{"compound": "Ga5Al2N5P2", "space_group": "P1", "system": "neutral aluminum vacancy (4-fold site), periodic cell with 28 atoms", "method": "HSE06", "remark": "doubtful", "net spin moment of the cell [μB]": 0.000, "largest spin moment on one atom [μB]": 0.000}
{"compound": "CaIrO3-type MgGeO3", "system": "titanium substitutional on magnesium, on 1 of 6 sublattice sites", "method": "PBEsol", "remark": "doubtful: the moment doesn't fit the electron count, so bands are partly filled on this k-mesh", "net spin moment of the cell [μB]": 1.395, "largest spin moment on one atom [μB]": 0.957}
{"compound": "In3GaSe2S2", "space_group": "Cm", "system": "neutral indium vacancy (next to 1 Ga, 1 S and 2 Se), periodic cell with 24 atoms", "method": "LDA", "net spin moment of the cell [μB]": 0.982, "largest spin moment on one atom [μB]": 0.257}
{"compound": "weberite-type La3NbO7", "space_group": "Pnma", "system": "strontium substitutional on lanthanum (6-fold site), on 1 of 12 sublattice sites", "method": "HSE06", "remark": "doubtful", "net spin moment of the cell [μB]": 1}
{"compound": "barium lanthanum tantalum oxide (Ba2LaTaO6)", "space_group": "C2/m", "system": "hafnium substitutional on lanthanum, on 1 of 4 sublattice sites", "method": "mTASK", "remark": "doubtful", "net spin moment of the cell [μB]": 1.001}
{"compound": "Cs2GeSe3", "space_group": "C2/m", "system": "iodine substitutional on selenium (site 1 of 3), on 1 of 18 sublattice sites", "method": "r2SCAN+D3(BJ)", "net spin moment of the cell [μB]": 1, "largest spin moment on one atom [μB]": 0.125}
{"compound": "ceria (CeO2)", "system": "hydrogen substitutional on oxygen, on 1 of 32 sublattice sites", "method": "MS-PBEl", "net spin moment of the cell [μB]": 1, "largest spin moment on one atom [μB]": 0.078}
{"compound": "Pt3Ni intermetallic", "space_group": "P-6m2", "system": "neutral platinum vacancy (next to 3 Ni and 9 Pt), periodic cell with 36 atoms", "method": "HISS", "remark": "doubtful", "net spin moment of the cell [μB]": 19.39}
{"compound": "lithium magnesium manganese fluoride (Li2MgMnF6)", "space_group": "R3", "system": "platinum substitutional on lithium (site 1 of 2), on 1 of 8 sublattice sites", "method": "PBEsol", "net spin moment of the cell [μB]": 21, "largest spin moment on one atom [μB]": 4.309}
{"compound": "Ni2AlO4", "space_group": "I41/amd", "system": "Zn substituting for Al, 1 in 4", "method": "HISS", "net spin moment of the cell [μB]": 11}
{"compound": "calcium fluoride (CaF2)", "space_group": "Fm-3m", "system": "cerium substitutional on calcium, on 1 of 8 sublattice sites", "method": "PBEsol", "net spin moment of the cell [μB]": 1.926, "largest spin moment on one atom [μB]": 1.295}
{"compound": "lithium lanthanum iron oxide (LiLa2FeO6)", "space_group": "R-3", "system": "bismuth substitutional on iron, on 1 of 4 sublattice sites", "method": "r2SCAN", "remark": "not the ground state", "net spin moment of the cell [μB]": 9, "largest spin moment on one atom [μB]": 2.474}